RPBE on rescaled r2SCAN geometries run on TaN in P-6m2, cleavage through a sheet of Pt on Ta sites in the (10-10) plane, WC-type structure, 2.95 Pt per nm² or 1 per 4 primitive cells of the plane, neutral cell, cut between atomic planes 1.70 Å apart, with N outermost on one side and Ta on the other (remark: not checked against measurements; may be of another magnetic state; the clean faces are a reconstruction, which may need heat to form) finished: change in the relaxed work of separation per Pt atom (its segregation energy from the crystal to the new surface, negative if it embrittles) = -1.33 eV, relative change in the relaxed work of separation (from the pure crystal's) = -21.2 %, relaxed work of separation (both faces together) = 2.30 J/m²